When a Bi_C center in 3C-SiC (defect charge +1, concentration 1e20 cm⁻³, carrier-phonon scattering not included) is calculated with r2SCAN + T-matrix and Boltzmann transport (remark: this method missed its lab check on dopants that give free carriers; the defect's scattering is probably a little low), the suppression of the phonon thermal conductivity at 300 K is 70 % and the added lattice thermal resistivity Δ(1/κL) at 300 K is 4.7 m K/kW.